Calculated properties

Y2Cu2Zn in Immm, (001) surface / r2SCAN meta-GGA / r2SCAN-calculated energy of nondissociative adsorption of H₂O: -1.00 eV
YZr3N4 in Pm-3m, (100) surface / r2SCAN meta-GGA / r2SCAN-calculated energy of nondissociative adsorption of H₂O: -0.71 eV
Ni₅SiB(101) surface in No. 125 / r2SCAN meta-GGA / r2SCAN-calculated energy of nondissociative adsorption of H₂O: -0.69 eV
Nb3Ni3Ga2 in Cmcm, (001) surface / r2SCAN meta-GGA / r2SCAN-calculated energy of nondissociative adsorption of H₂O: -0.73 eV
Zr₂Nb₂C₃(311̄) surface in No. 12 / r2SCAN meta-GGA / r2SCAN-calculated energy of nondissociative adsorption of H₂O: -0.77 eV
LiZnGe in P-6m2, (0001) surface / r2SCAN meta-GGA / r2SCAN-calculated energy of nondissociative adsorption of H₂O: -0.60 eV
Mn₅Ga₃(221) surface in No. 65 / r2SCAN meta-GGA / r2SCAN-calculated energy of nondissociative adsorption of H₂O: -0.53 eV
Y5AsTe4 in R-3m, (10-110) surface / r2SCAN meta-GGA / r2SCAN-calculated energy of nondissociative adsorption of H₂O: -0.87 eV
TaFeB3 in Cmcm, (131) surface / r2SCAN meta-GGA / r2SCAN-calculated energy of nondissociative adsorption of H₂O: -0.87 eV
YCu₂Te₃(201̄) surface in No. 12 / r2SCAN meta-GGA / r2SCAN-calculated energy of nondissociative adsorption of H₂O: -0.88 eV
Mn₈Ge(010) surface in No. 69 / r2SCAN meta-GGA / r2SCAN-calculated energy of nondissociative adsorption of H₂O: -0.48 eV
Y₃AsS₂(103) surface in No. 71 / r2SCAN meta-GGA / r2SCAN-calculated energy of nondissociative adsorption of H₂O: -0.78 eV